First-principles data

PbTi₃O₇ (P2₁/m), lead self-interstitial by r²SCAN with HSE06 band edges (remark: further charges may be stable) → (4+/2+) transition level above the valence band 1.08 eV, (4+/2+) transition level below the conduction band 2.23 eV
K₈Br₄Cl₃ (C2/m) by r²SCAN+rVV10 → magnetization M 0.00 μB/atom
DyNbO₄ (I4₁/a), substitutional tungsten impurity at the niobium site by r²SCAN with HSE06 band edges → unpaired-electron count n_unp at a net charge of -1 2
kyanite (Al₂SiO₅), substitutional vanadium impurity at the aluminum site, site 2i at 0.45 0.7 0.7, in the growth that favours it most by r²SCAN with HSE06 band edges → formation energy at the VBM for charge state +2 -3.77 eV, formation energy at the VBM for charge state +1 -2.45 eV, formation energy at the VBM for charge state 0 0.27 eV, formation energy at the VBM for charge state -1 5.39 eV
Hf2ON2 (I4/mmm), Nb on Hf's site, in the growth that favours it most by r²SCAN with HSE06 band edges (remark: further charges may be stable) → defect formation energy E^f for a mid-gap Fermi level 0.20 eV
EuTiF₆ (Fm3̄m) by r²SCAN+U → Curie temp. 8.9 K, mean-field transition temperature T_MF 11 K, paramagnetic Curie–Weiss temperature 11 K, energy span of the magnon dispersion 0.95 meV, magnon stiffness constant D 5.7 meV Å²
AuI (P4₂/ncm) by HSE06 with spin–orbit coupling → Seebeck coefficient at zero doping and T = 900 K 84 μV K⁻¹
AgMg₂GaS₄ (I4̄2m), substitutional manganese impurity at the magnesium site, in the growth that favours it most by r²SCAN with HSE06 band edges → formation energy at the VBM for charge state +1 -0.45 eV, formation energy at the VBM for charge state 0 0.02 eV
Y₅Pd₄Au (P4/mmm) by r2SCAN meta-GGA → gold electric field gradient (V_zz) -0.59 ×10²¹ V/m², η of the EFG at Au 0.00, modulus of the gold nuclear quadrupole coupling e²Qq/h 7.80 MHz, highest zero-field quadrupole resonance frequency of the Au nuclei 3.90 MHz
Nb₆FeIn (Pm3̄) by r2SCAN meta-GGA → mean spins by Hirshfeld partitioning (Fe) 2.56 μB
Bi2Sn5S8 (P-3m1), electrons by HSE06 with spin–orbit coupling → (PF/τ)_max (300 K) 4.8 ×10¹⁰ W/(m K² s), (PF/τ)_max (600 K) 12 ×10¹⁰ W/(m K² s), (PF/τ)_max (900 K) 19 ×10¹⁰ W/(m K² s)
HfTi₂NiIr₂Al₃ (Amm2) by r2SCAN meta-GGA → hafnium electric field gradient (V_zz) 17.2 ×10²¹ V/m², η of the EFG at Hf 0.38, modulus of the hafnium nuclear quadrupole coupling e²Qq/h 1398 MHz, highest zero-field quadrupole resonance frequency of the Hf nuclei 295 MHz
Sr₂MnMoO₆ (I4/m) by r²SCAN+U → root-mean-square displacement of oxygen along the c axis at 298 K 0.099 Å, rms displacement of O perpendicular to c at 298 K 0.093 Å
wolframite InNbO₄, niobium on the indium site, in the growth that favours it most by r²SCAN with HSE06 band edges → defect formation energy E^f for a mid-gap Fermi level -2.24 eV
Rh2MnIn (Fm-3m) by r²SCAN with spin–orbit coupling → m_orb(Rh) for M ∥ [1 1 1̄] 0.006 Bohr magnetons, m_orb(Mn) for M ∥ [1 1 1̄] 0.020 Bohr magnetons, m_orb(Rh) for M ∥ [1 1̄ 0] 0.009 Bohr magnetons, m_orb(Mn) for M ∥ [1 1̄ 0] 0.021 Bohr magnetons
Sc₃Fe (Cmcm) by r²SCAN with spin–orbit coupling → orbital contribution to the Fe magnetic moment with spins oriented along the c axis 0.042 Bohr magnetons, iron orbital moment m_orb for S ∥ a 0.038 Bohr magnetons